Calculated properties

An In atom (bonded to 5 O; 3.83 Å from the defect) at an O vacancy holding two H (charge +2; as one H on metal and a hydroxyl; the missing O was bonded to 1 In and 3 Zn; nearest metals Zn at 1.9 Å, In at 1.9 Å, Zn at 2.0 Å, Zn at 3.1 Å and Zn at 3.2 Å) in a-InGaZnO4 (low density, 4.75 g/cc) was studied in DFT (r2SCAN) (remark: not checked against measurements; a learned potential made the glass; without the cell's charged background, about 0.2 eV higher per unit of positive charge; with the core hole its sign may differ), where its initial-state In 1s binding energy relative to the average for indium in the defect-free film equals 0.23 eV and its initial-state In 1s core-level binding energy shift relative to the same atom in the defect-free structure equals 0.07 eV.